Simulation summary

Within HISS+SOC, wolframite-type gallium orthoniobate(010) surface (5.6-Å-thick slab) (remark: doubtful: the cells may differ in a second way, such as a distortion that only some of them made, so their differences needn't come from the stated change) is found to have a calculated minimum direct band gap of 6.232 eV.